Computed values

## dissociation of Al(acac)(CH3)2* into Al(CH3)2* and acac* (acac = acetylacetonate) at Pt(111), acac: acetylacetonate
RPBE//rev-vdW-DF2 results
remark: a reactant or product has no intact minimum; further bonds break past the saddle
TS energy vs. gas-phase reactant: 1.06 eV

## SiH3CH3* → CH3* + SiH3* on C54-TiSi2(111) (Si-terminated) with 4.4 CH3CH(CH3)O/nm² preadsorbed, cell cross-section 1.36 nm^2
RPBE//rev-vdW-DF2 results
remark: the layer has a lower arrangement that the search missed; the surface itself rearranges; counts from the reactant's rearranged layer; the top may be too high, as its layer is in a higher form than the reactant's; the search may have missed a lower arrangement of the layer; it binds differently on the clean surface
transition-state destabilisation relative to the clean surface, both energies referenced to the gas (positive = less stable): 1.58 eV

## otherwise H-covered Si(110), band of the Si-Cl stretch of Cl bonded to Si (one mode per cell) at the reacting site before the step Cl* + H* → HCl(g) (at two bonded surface atoms (Si-Cl and Ge-H)), 1.3 nm² cell
DFT-PBEsol results
remark: not checked against measurements; rough, from few k-points
integrated IR absorption intensity per cell, summed over both in-plane polarisations: 67 km/mol

## second transition state in the aqueous oxidation of the Si-Si bond of SiF3-SiH2CH3 (a cluster model of carbon-doped silicon) by H2O2, 3 further explicit waters, etchant at 1 mol/L, multistep oxidation; at this point: Si-O forms, Si-Si breaks, O-O breaks and H transfer
B3LYP-D4/C-PCM results
Si–Si distance to the leaving group: 2.427 Å
magnitude of the unstable-mode frequency: 347 1/cm

## solid Ba(diglyme)2(C2H12B2N)2 (C2H12B2N has SMILES [BH3-][N+]([BH3-])(C)C), molecular crystal, space group P21/c, 4 formula units per primitive cell
rev-vdW-DF2 results
average Ba–O bond length: 2.911 Å
average Ba–B bond length: 3.169 Å
closest approach of boron and hydrogen atoms in different molecules: 2.69 Å
shortest intermolecular d(H···H): 2.05 Å
closest approach of carbon and hydrogen atoms in different molecules: 2.74 Å

## a 4-atom Nb cluster on bare GaN(10-10), lowest form found, unreacted with the surface
r2SCAN+rVV10 results
remark: this method missed its lab check; rests on an intact structure that is metastable against reacting with the surface; the flat form isn't level
ΔE of fission into supported clusters of size 2 and 2: 2.01 eV

## Ga-site-doped GaAs (F-43m) with 3.4×10²⁰ Ca atoms per cm³ (1.56% of that sublattice), periodic dopants in the neutral charge state, lattice vectors of the r2SCAN-relaxed undoped host, spin-orbit effects omitted
TASK on r2SCAN geometries results
remark: not checked against measurements
number of free holes per dopant atom: 1

## a single H adatom on bare InAs(110)
HSE06//r2SCAN+rVV10 results
remark: the same calculation in r2SCAN+rVV10 missed its lab check on barriers
adatom migration barrier for hopping in the most favorable direction: 0.974 eV

## CH3OH* dissociation into CH3O* + H* on the Ir(111) surface at an acac coverage of 1.9 nm⁻², 1.61 nm² cell, acac: acetylacetonate
harmonic transition-state theory on optB88-vdW//rev-vdW-DF2 results
remark: the same calculation in rev-vdW-DF2 missed its lab check on clean surfaces' barriers; the barrier may be too high, as the path starts above the reactants' lowest state
decadic logarithm of the forward rate coefficient in s⁻¹ at 200 °C: 6.8
decadic logarithm of the forward rate coefficient in s⁻¹ at 300 °C: 7.9
decadic logarithm of the forward rate coefficient in s⁻¹ at 400 °C: 8.7
300 °C reverse rate constant per site at unit coverages, log10(k/s⁻¹): 7.5

## adatom of phosphorus on the (110)-oriented molybdenum surface, 1.8 × 10¹⁴ P atoms/cm², lowest-energy position
r2SCAN+rVV10 on rescaled rev-vdW-DF2 geometries results
remark: the same calculation in rev-vdW-DF2 missed its lab check on pure metals
energy change on dissociating gaseous PH3 into one P adatom and 3/2 H2(g) (negative if energy is released): -2.54 eV

## a-HfO2/a-Al2O3 stack, O vacancy (charge +2; 5.1 Å into the amorphous Al2O3 from the interface; nearest its centre are O at 1.5 Å, Al at 1.9 Å and Al at 2.1 Å) in a stack
PBEsol on HSE06 geometries results
remark: atoms' shifts narrowly missed their lab check; one small model of the interface; includes a wider rearrangement of the stack
defect-induced initial-state Al 2p core-level shift for one atom 3.3 Å from the defect center: 0.65 eV
defect-induced initial-state O 1s core-level shift for one atom 3.4 Å from the defect center: 1.39 eV
initial-state Al 2p core-electron binding energy shift (ΔCEBE) induced by the defect on one atom lying 3.5 Å from its centre, the lower in value of 2 classes at that radius: 0.87 eV
initial-state ΔBE(Al 2p) due to the defect (single atom, higher ΔBE of 2 site types 3.5 Å from defect center): 1.30 eV
defect-induced initial-state O 1s core-level shift for one atom 3.5 Å from the defect center: 1.11 eV

## TaN [P-62m], Re migration by the vacancy mechanism, on Ta's site, paired with a vacancy of Ta
PBEsol on r2SCAN geometries results
remark: not checked against measurements; may not be converged with the cell's size
solute–vacancy binding enthalpy at 0 K (positive when the pair is bound): 0.67 eV

## Au [Fm-3m], Li on a lattice site (LiAu)
PBEsol on r2SCAN geometries results
remark: not checked against measurements
heat of solution of Li from bulk lithium: -1.36 eV

## zero-bias junction of w-Al0.67Sc0.33N(0001) with Ti-terminated TiN(111) on both sides, 8 cation planes thick, ordered alloy with zigzag chains of the rarer cation, rock-salt TiN strained to fit the film, single domain, with Ga in place of all the outermost cations at its top interface, polarized away from the top interface
PBEsol on r2SCAN+rVV10 geometries results
remark: not checked against measurements; the electrode is strained by up to 5.6%; an interface reacted; carriers spilled into the film in r2SCAN+rVV10, so barriers and fields reflect a pinned band edge, not the interface
electron barrier shift ΔΦ_e at the upper interface (nonstoichiometric minus stoichiometric): -1.31 eV

## hydroxylated hexagonal La2O3(0001), with 10.0 OH per nm², surface O atom (bonded to 2 La, and to Si of the adsorbate; 0.1 Å above the adsorbate-free surface's top heavy atom) beside reacted SiHCl3 (split into Cl2HSi (on O) and Cl (on La)), coverage 0.83 per nm²
r2SCAN ΔSCF on r2SCAN+rVV10 geometries results
remark: its lab check passed, but had no case like this; one of several forms of this termination; the surface is metastable, as it has a lower form; the substrate's O line converged slowly; other products may be lower
initial-state part of BE(O 1s) − BE(substrate O 1s): 1.37 eV

## hydroxylated MgO(111), with 13.1 bridging OH per nm², recoil ejection of H from the surface, PKA: outermost H with 1 H–O bond to the surface, direction: outward normal, cell: 0.91 nm², temperature: 0 K
DFT (r2SCAN) results
remark: not checked against measurements
unrelaxed binding energy of H (cost of removal as a neutral atom, all atoms fixed): 5.34 eV

## 5-layer stack of H-MoTe2 in AbA CaC AbA BcB CaC stacking, stacking sequence read from the bottom up, capital letters denote anions
DFT (LDA) results
remark: not checked against measurements
interlayer spacing between layers 1 and 2 from the bottom (nearest atomic planes): 3.334 Å
interlayer spacing between layers 2 and 3 from the bottom (nearest atomic planes): 3.343 Å
interlayer spacing between layers 3 and 4 from the bottom (nearest atomic planes): 3.339 Å
interlayer spacing between layers 4 and 5 from the bottom (nearest atomic planes): 3.331 Å

## orthorhombic antipolar HfO2 (space group No. 61, Pbca) containing yttrium on 9.38% and phosphorus on 9.38% of its cation sites, stress-free, Hf26Y3P3O64 SQS supercell, one configuration
r2SCAN+rVV10 results
unit-cell volume per cation site: 33.76 Å^3

## reaction CNH2* → NH2* + C* on Al-terminated D023-ZrAl3(110)
optB88-vdW//rev-vdW-DF2 results
remark: the same calculation in rev-vdW-DF2 missed its lab check
forward barrier E_a,fwd, referenced to the adsorbed reactant: 0.58 eV

## Al2 Au1 [Fm-3m], free-standing (110) slab, 0.85 nm thick,, number of atomic layers N = 4
PBEsol on rescaled r2SCAN geometries results
remark: this method missed its lab check on elements' work functions
workfunction ϕ: 4.61 eV

## wurtzite-type ZnO with sodium substituted on 16.7% and indium on 16.7% of the cation sites, stress-free, Zn32Na8In8O48 SQS supercell, one configuration
r2SCAN+rVV10 results
effective number of nearest neighbors of Zn: 3.9
mean bond length at Zn sites: 1.969 Å
effective number of nearest neighbors of Na: 4.0
mean bond length at Na sites: 2.212 Å
effective number of nearest neighbors of In: 4.0
mean bond length at In sites: 2.069 Å

## CuCl(110) surface, reaction Cu(dmae)* → Cu vacancy + Cu(dmae)(g) (dmae = 2-dimethylaminoethoxide) at a top Cu atom (originally bonded to 3 Cl), 1.60 nm^2 surface supercell
RPBE//r2SCAN+rVV10 results
remark: not checked against measurements; the whole slab distorted, so it may not be the real surface
energy change on desorption of the etch product: 1.50 eV

## bare β-Ga2O3(010), Cl atom (in CH3AlCl; bonded to Al, and to Ga of the surface) of reacted AlMe2Cl (split into CH3AlCl (on Ga and O) and CH3 (on Ga)), coverage 0.73 per nm²
r2SCAN on r2SCAN+rVV10 geometries results
remark: the surface is metastable, as it has a lower form; other products may be lower
ground-state partial charge on Cl from Bader analysis: -0.72 e
Bader charge on core-ionised Cl, counting the hole's positive charge: 0.01 e
adsorbate Bader electron gain in the core-hole state (overstates charge transfer): 0.22

## amorphous In-Zn mixed oxide with a molar In-to-Zn ratio of 5:1, O atom (bonded to 4 In at 2.08 to 2.27 Å), pristine, quenched model 3
DFT (r2SCAN) results
remark: such values missed their lab check; a learned potential made the glass
¹⁷O quadrupole coupling C_Q (eQV_zz/h): -2.52 MHz
electric field gradient asymmetry parameter: 0.09